Calculated properties

Crystal	Case	Method	Remark	Result
the gas-phase reaction MoO2(acac)2 + cyclo[NHSiH2NHSiH2] → MoO2(NHSiH2NHSiH2OC(CH3)(CHC(O)(CH3)))(acac)	second reactant: a molecular model of a silazane ring of two Si; surface modeled: silicon nitride; acac: acetylacetonate	PBE0-D3(BJ)//ωB97X-D3(BJ) (ωB97X-V for some structures)	not checked against measurements; another of the model's groups binds in the highest saddle, which may lie too low; a structure keeps a stray imaginary mode; part of the path wasn't followed, so the barrier may be higher	singlet TS enthalpy relative to isolated reactants (T = 298 K) 13.1 kJ/mol
VOCl3 + Si2H6 → V(SiH3O)(SiH3)Cl3 (addition, gas phase)	-	PBE0-D3(BJ)//ωB97X-D3(BJ)	not checked against measurements	singlet TS enthalpy relative to isolated reactants (T = 298 K) 106.7 kJ/mol
the gas-phase ligand exchange Mo(CH3)F5 + Al(CH3)3 → Mo(CH3)2F4 + Al(CH3)2F	-	PBE0-D3(BJ)//ωB97X-D3(BJ) (ωB97X-V for some structures)	not checked against measurements	singlet TS enthalpy relative to isolated reactants (T = 298 K) -40.5 kJ/mol
protolysis of Al(N(CH3)2)3 by CH3SH in the gas phase, giving Al(N(CH3)2)2(CH3S) and HN(CH3)2	-	r²SCAN-D4//ωB97X-D3(BJ)	the same calculation in ωB97M-V missed its lab check on activation energies; the saddle lies below the separated products	singlet TS enthalpy relative to isolated reactants (T = 298 K) -32.3 kJ/mol
reaction of NbF5 with HBr to form NbBrF4 and HF in the gas phase	-	CCSD(T)//ωB97X-D3(BJ)	the same calculation in ωB97M-V missed its lab check on activation energies; the saddle lies below the separated products; its basis overbinds saddles with such heavy atoms, so the barrier is probably too low	singlet TS enthalpy relative to isolated reactants (T = 298 K) 26.0 kJ/mol
the gas-phase ligand exchange InCl3 + Si(CH3)3(N(CH3)2) → In(N(CH3)2)Cl2 + SiCl(CH3)3	-	ωB97M-V//ωB97X-D3(BJ)	not checked against measurements; the saddle lies below the separated products	singlet TS enthalpy relative to isolated reactants (T = 298 K) 22.6 kJ/mol
the gas-phase ligand exchange RhCl3 + Si(CH3)3(N(CH3)2) → Rh(N(CH3)2)Cl2 + SiCl(CH3)3	-	PBE0-D3(BJ)//ωB97X-D3(BJ)	not checked against measurements; a ground state's spin is unsure	singlet TS enthalpy relative to isolated reactants (T = 298 K) -100.8 kJ/mol
homogeneous gas reaction in which RuOF4 and TiCl4 swap ligands to yield RuOClF3 and TiCl3F	-	PW6B95-D3(BJ)//ωB97X-D3(BJ)	not checked against measurements	singlet TS enthalpy relative to isolated reactants (T = 298 K) 7.4 kJ/mol
the gas-phase silylation MoH2Cp2 + Si2Cl6 → MoH(SiCl3)Cp2 + SiHCl3	-	PBE0-D3(BJ)//ωB97X-D3(BJ)	not checked against measurements; part of the path wasn't followed, so the barrier may be higher	singlet TS enthalpy relative to isolated reactants (T = 298 K) 60.9 kJ/mol
gas-phase reaction HfCpCl3 + Si(OH)(OSiH3)3 → Hf(OH)Cl3 + Si(OSiH3)3(cyclo[CHCHCHCHCH])	second reactant: a molecular model of a lone silanol; surface modeled: silica	PW6B95-D3(BJ)//ωB97X-D3(BJ)	not checked against measurements; the saddle lies below the separated products; another of the model's groups binds in the highest saddle, which may lie too low	singlet TS enthalpy relative to isolated reactants (T = 298 K) 100.2 kJ/mol
the gas-phase protolysis In(CH3O)2(CH3) + CH3OH → In(CH3O)3 + CH4	-	ωB97M-V//ωB97X-D3(BJ)	this method missed its lab check on activation energies	singlet TS enthalpy relative to isolated reactants (T = 298 K) 73.6 kJ/mol
homogeneous gas reaction in which HfH3(CH3O) and AlH3 swap ligands to yield HfH4 and AlH2(CH3O)	-	CCSD(T)//ωB97X-D3(BJ)	not checked against measurements; the saddle lies below the separated products; its basis overbinds saddles with such heavy atoms, so the barrier is probably too low	singlet TS enthalpy relative to isolated reactants (T = 298 K) -54.8 kJ/mol
homogeneous gas reaction in which WBr5 and GeH4 swap ligands to yield WHBr4 and GeH3Br	-	ωB97M-V//ωB97X-D3(BJ)	not checked against measurements; strong spin-orbit coupling is left out	doublet TS enthalpy relative to isolated reactants (T = 298 K) 58.6 kJ/mol
the gas-phase silylation MoH2(EtCp)2 + SiH4 → MoH(EtCp)2(SiH3) + H2	-	ωB97M-V//ωB97X-D3(BJ)	not checked against measurements	singlet TS enthalpy relative to isolated reactants (T = 298 K) 201.0 kJ/mol
gas-phase abstraction Rh(EtCp)(cod) + OH → Rh(cyclo[C(CHCH3)CHCHCHCH])(cod) + H2O	cod: 1,5-cyclooctadiene	ωB97M-V//ωB97X-D3(BJ)	this method missed its lab check on activation energies	doublet TS enthalpy relative to isolated reactants (T = 298 K) -27.2 kJ/mol
Ni(tmeda)Cl2 + F → Ni(CH3N(CH2)CH2CH2N(CH3)CH3)Cl2 + HF in the gas phase	tmeda: tetramethylethylenediamine	r²SCAN-D4//ωB97X-D3(BJ)	the same calculation in ωB97M-V missed its lab check on activation energies; spin-contaminated; part of the path wasn't followed, so the barrier may be higher	doublet TS enthalpy relative to isolated reactants (T = 298 K) -120.2 kJ/mol
gas-phase ligand exchange CpRu(CO)2Et + TiCl4 → CpRu(CO)2Cl + Ti(C2H5)Cl3	-	ωB97M-V//ωB97X-D3(BJ)	not checked against measurements	singlet TS enthalpy relative to isolated reactants (T = 298 K) 117.5 kJ/mol
the gas-phase protolysis SiI(OCH3)3 + HI → SiI2(OCH3)2 + CH3OH	-	r²SCAN-D4//ωB97X-D3(BJ)	the same calculation in ωB97M-V missed its lab check on activation energies	singlet TS enthalpy relative to isolated reactants (T = 298 K) 76.7 kJ/mol
gas-phase protolysis WH(NH2)Cp2 + NH3 → W(NH2)2Cp2 + H2	-	ωB97M-V//ωB97X-D3(BJ)	this method missed its lab check on activation energies	singlet TS enthalpy relative to isolated reactants (T = 298 K) 177.2 kJ/mol
reaction of Pt(CH3)(NH2)(CO)2 with NH3 to form Pt(NH2)2(CO)2 and CH4 in the gas phase	-	CCSD(T)//ωB97X-D3(BJ)	the same calculation in ωB97M-V missed its lab check on activation energies; its basis overbinds saddles with such heavy atoms, so the barrier is probably too low	singlet TS enthalpy relative to isolated reactants (T = 298 K) 213.0 kJ/mol
homogeneous gas reaction in which RuCl4 and GeH4 swap ligands to yield RuHCl3 and GeH3Cl	-	PBE0-D3(BJ)//ωB97X-D3(BJ)	not checked against measurements; a ground state's spin is unsure; spin-contaminated	singlet TS enthalpy relative to isolated reactants (T = 298 K) 47.1 kJ/mol
vapor-phase oxidative addition (OA) step Ir(CH2CHCH2)(CO)2 + SiH4 → IrH(CH2CHCH2)(SiH3)(CO)2	-	ωB97M-V//ωB97X-D3(BJ)	this method missed its lab check on activation energies	singlet TS enthalpy relative to isolated reactants (T = 298 K) -0.5 kJ/mol
Co(CH2CHCH2)(CO)3 + Si2Cl6 → Co(SiCl3)(CO)3 + SiCl3CH2CHCH2 (silylation, gas phase)	-	ωB97M-V//ωB97X-D3(BJ)	not checked against measurements; part of the path wasn't followed, so the barrier may be higher	singlet TS enthalpy relative to isolated reactants (T = 298 K) 147.6 kJ/mol
gas-phase reaction MoO2(acac)2 + C6H5OH → MoO(OC6H5)(acac)2(OH)	second reactant: a molecular model of a phenolic hydroxyl; surface modeled: an oxidised carbon mask, or a resist; acac: acetylacetonate	ωB97M-V//ωB97X-D3(BJ)	not checked against measurements	singlet TS enthalpy relative to isolated reactants (T = 298 K) 88.0 kJ/mol
gas-phase protolysis Pt(CH3)(cod)Cl + HCl → Pt(cod)Cl2 + CH4	cod: 1,5-cyclooctadiene	r²SCAN-D4//ωB97X-D3(BJ)	the same calculation in ωB97M-V missed its lab check on activation energies	singlet TS enthalpy relative to isolated reactants (T = 298 K) 63.5 kJ/mol
the gas-phase oxidative addition Pt(CH3)2(cod) + HF → PtH(CH3)2(cod)F	cod: 1,5-cyclooctadiene	ωB97M-V//ωB97X-D3(BJ)	this method missed its lab check on activation energies; a far lower saddle may exist	singlet TS enthalpy relative to isolated reactants (T = 298 K) 174.4 kJ/mol
reaction of MoI4 with CH3OH to form Mo(CH3O)I3 and HI in the gas phase	-	ωB97M-V//ωB97X-D3(BJ)	this method missed its lab check on activation energies	Δ‡H at 298 K (triplet PES, referenced to separated reactants) 21.0 kJ/mol
gas-phase protolysis MoH2Cp2 + CH3CH2OH → MoH(CH3CH2O)Cp2 + H2	-	ωB97M-V//ωB97X-D3(BJ)	this method missed its lab check on activation energies	singlet TS enthalpy relative to isolated reactants (T = 298 K) 229.2 kJ/mol
vapor-phase oxidative addition (OA) step CuI + H2O → CuH(OH)I	-	ωB97M-V//ωB97X-D3(BJ)	this method missed its lab check on activation energies; part of the path wasn't followed, so the barrier may be higher	Δ‡H at 298 K (triplet PES, referenced to separated reactants) 301.9 kJ/mol
the gas-phase protolysis SiHClI2 + HI → SiHI3 + HCl	-	PBE0-D3(BJ)//ωB97X-D3(BJ)	the same calculation in ωB97M-V missed its lab check on activation energies	singlet TS enthalpy relative to isolated reactants (T = 298 K) 144.0 kJ/mol
reaction of W(NH2)Cl5 with NH3 to form W(NH2)2Cl4 and HCl in the gas phase	-	r²SCAN-D4//ωB97X-D3(BJ)	the same calculation in ωB97M-V missed its lab check on activation energies	singlet TS enthalpy relative to isolated reactants (T = 298 K) 25.4 kJ/mol
the gas-phase reaction MoH2Cp2 + cyclo[NHSiH2NHSiH2] → MoH(cyclo[NSiH2NHSiH2])Cp2 + H2	second reactant: a molecular model of a silazane ring of two Si; surface modeled: silicon nitride	ωB97M-V//ωB97X-D3(BJ)	not checked against measurements; a structure keeps a stray imaginary mode	singlet TS enthalpy relative to isolated reactants (T = 298 K) 236.8 kJ/mol